First-principles data

According to r²SCAN+rVV10, Ag2In2SeS3 (C2) has a net magnetic moment μ of 0.00 μ_B/atom.
According to DFT-r2SCAN, FeAl2Te4 (I-4) has a net magnetic moment μ of 0.00 μ_B/atom.
According to DFT-r2SCAN, Ni17O16 (#160) has a net magnetic moment μ of 0.00 μ_B/atom.
According to r²SCAN+rVV10, Na2Zr3O2N2 (P-3m1) has a net magnetic moment μ of 0.00 μ_B/atom.
At the r²SCANh level, Ba18AgN6F17 (P1) shows a net magnetic moment μ of 0.00 μ_B/atom.
According to DFT-r2SCAN, Nb3InO8 (#11) has a net magnetic moment μ of 0.00 μ_B/atom.
According to r²SCAN+U, MgFe5O9 (P21/c) has a net magnetic moment μ of 0.00 μ_B/atom.
At the r²SCAN+rVV10 level, Na3C26(BH4)2 (#1) shows a net magnetic moment μ of 0.00 μ_B/atom.